Calculated properties

| compound | space group | system | functional | remark | result |
|---|---|---|---|---|---|
| HgZnSeTe | Pmn2₁ | (010) surface, d_slab = 8.7 Å | DFT-PBEsol | - | electron affinity 4.04 eV |
| intermetallic Ca₂AgIn₈ | P4/mmm | neutral point defect V_In (site 1 of 3), 33 atoms/cell | DFT-r2SCAN | - | density of states within about 0.4 eV of the Fermi level 0.395 states/eV per atom |
| Rh₄P₄Se₃S | R3 | - | BEEF-vdW | - | electron effective mass 0.52 electron masses |
| GaBiSe₂Te | P3m1 | - | r2SCAN+D3(BJ) | - | volume 26.9 Å³ per atom |
| LaCo₂SiP | I4mm | - | DFT-PBEsol | - | density of states within about 0.4 eV of the Fermi level 0.718 states/eV per atom; spin polarisation near the Fermi level 16.44 %; largest spin moment on one atom 0.566 μB |
| intermetallic ScZrZn₂ | Fm3̄m | neutral point defect Zr_Sc, 32 atoms/cell | TM | - | density of states within about 0.4 eV of the Fermi level 0.793 states/eV per atom |
| ordered NbAs₀.₂₅P₀.₇₅ | Pm | neutral point defect V_P (site 3 of 6), 32 atoms/cell | DFT-r2SCAN | - | mean outward shift of the defect site's first shell of neighbours 0.032 Å; largest shift of a host atom 0.071 Å |
| intermetallic IrCuAl₂ | Cmme | point defect Cd_Al (12-fold site), sublattice concentration 1/24 | DFT-HSE06 | doubtful | substitution energy 1.63 eV |
| LiTiTe2 | P-3m1 | (10-10) surface, 10.1 Å film | DFT-PBEsol | - | work function 4.58 eV |
| RbMgSbBr₆ | P312 | (112̄0) surface, d_slab = 3.5 Å | DFT-HSE06 | doubtful: the cell's symmetry or starting geometry may have kept it from a lower structure | electron affinity 4.00 eV |
| In₂Ga₃P₄Sb | Cm | point defect Se_P (site 4 of 4), sublattice concentration 1/12 | r2SCAN+SOC | - | substitution energy 0.37 eV |
| YGaSe2 | R-3m | (11-20) surface, 8.1 Å film | WC | doubtful: it includes the strain energy of another functional's geometry | surface energy 0.70 J/m² |